Computed values

Eu2CuBe3Ge4 (P-4m2) was studied in r²SCAN, where its shear modulus equals 56.8 GPa and its Young's modulus equals 139 GPa.
Within r²SCAN+rVV10, TlB3O6 (C2, no. 5) is found to have a shear modulus of 23 GPa and a Young's modulus of 60 GPa.
Within r²SCAN+rVV10, RbInTe2 (I4/mcm) is found to have a shear modulus of 13 GPa and a Young's modulus of 33 GPa.
Within r²SCAN, FeO(OH) (Pca21) is found to have a shear modulus of 83 GPa and a Young's modulus of 211 GPa.
Within r²SCAN, Rh2NbSb (I4/mmm) is found to have a shear modulus of 53 GPa and a Young's modulus of 146 GPa.
Th3Ir2AgGa3 (P-62m, no. 189) was studied in r²SCAN, where its shear modulus equals 49 GPa and its Young's modulus equals 129 GPa.
Within r²SCAN, L12 GdAl3 is found to have a shear modulus of 71.1 GPa and a Young's modulus of 165 GPa.
Within r²SCAN, WReNi2Ir2 (P21/m, no. 11) is found to have a shear modulus of 145 GPa and a Young's modulus of 379 GPa.
Rb2NaAu3As2 (R-3m, no. 166) was studied in r²SCAN+rVV10, where its shear modulus equals 12 GPa and its Young's modulus equals 31 GPa.
Within GGA-PBE, zircon-type DyVO4 is found to have a shear modulus of 50 GPa and a Young's modulus of 132 GPa.
Within r²SCAN, RbCd4As3 (R-3m, no. 166) is found to have a shear modulus of 21 GPa and a Young's modulus of 53 GPa.
Cr2VN3 (R-3m, no. 166) was studied in GGA-PBE, where its shear modulus equals 220 GPa and its Young's modulus equals 543 GPa.